RhTl [P6/mmm], (0001) surface, sites: 1
functional: RPA, on RPBE's structures
adsorption energy of OH in the RPA: 0.19 eV

PdTe2 [P-3m1], (0001) surface
functional: RPA, on RPBE's structures
adsorption energy of OH in the RPA: 0.99 eV
adsorption energy of O in the RPA: 1.92 eV
adsorption energy of O less that of OH in the RPA: 0.93 eV

BiNiSe (110) surface [Pmn21, #31], sites: 1
functional: RPA, on RPBE's structures
adsorption energy of OH in the RPA: 0.67 eV

triclinic RhBi2 (100) surface
functional: RPA, on RPBE's structures
adsorption energy of OH in the RPA: 0.92 eV
adsorption energy of O in the RPA: 2.04 eV
adsorption energy of O less that of OH in the RPA: 1.12 eV